DFT results

- KAgC2 (potassium silver carbide) (P4/mmm): r2SCAN + spin-orbit coupling valence-band spin splitting 0.00 meV, valence-band spin-splitting coefficient α 0.00 eV Å, conduction-band spin splitting 0.00 meV, spin-splitting coefficient α for conduction electrons 0.00 eV Å
- RbLuBeF6 (rubidium lutetium beryllium fluoride) (P21/m): r2SCAN + spin-orbit coupling valence-band spin splitting 0.00 meV, valence-band spin-splitting coefficient α 0.00 eV Å, conduction-band spin splitting 0.00 meV, spin-splitting coefficient α for conduction electrons 0.00 eV Å